Computed values

MgMnO$_4$ (space group P-1) by hybrid DFT (HSE06) → computed VBM–CBM gap 1.19 eV
BaAuInS3 (space group Cmcm) by hybrid DFT (HSE06) → computed VBM–CBM gap 1.68 eV
Hf$_2$SiN$_4$ (space group Fd-3m) by hybrid DFT (HSE06) → computed VBM–CBM gap 0.00 eV
KBaSrLaTi$_4$O$_{12}$ (space group Amm2) by hybrid DFT (HSE06) → computed VBM–CBM gap 3.49 eV
Ca(N$_3$)$_2$ (space group Fddd) by hybrid DFT (HSE06) → computed VBM–CBM gap 4.76 eV
Li6InN3 (space group P-1) by hybrid DFT (HSE06) → computed VBM–CBM gap 2.46 eV
LiCrTiO4 (space group P4122) by r2SCAN+U → computed VBM–CBM gap 2.56 eV
V$_2$O$_4$(SeO$_3$) (space group P2$_1$2$_1$2$_1$) by hybrid DFT (HSE06) → computed VBM–CBM gap 4.27 eV
Na$_8$GdGa$_5$Ge$_6$O$_{24}$(BH$_4$)$_2$ (space group P-4) by hybrid DFT (HSE06) → computed VBM–CBM gap 5.42 eV
LuOI (space group P4/nmm) by DFT (r2SCAN) → computed VBM–CBM gap 3.68 eV
Be$_4$TiN$_4$ (space group P2/c) by hybrid DFT (HSE06) → computed VBM–CBM gap 2.34 eV
SiC (space group R-3m) by hybrid DFT (HSE06) → computed VBM–CBM gap 2.48 eV [lab value: SiC (phase not stated): band gap 2.3 eV (298 K, one of two polymorphs)]